We ran PBEsol on the point defect Cd_In (site 2 of 2) in ordered In0.6Ga0.4N in I-4m2 (1 of 15 replaced) and found that its substitution energy is 2.1 eV.
When a vanadium-on-molybdenum substitution (site 6 of 7) in Mo13Ti3 in Amm2 (1 of 26 replaced) is calculated with PBEsol, the substitution energy is 0.0 eV.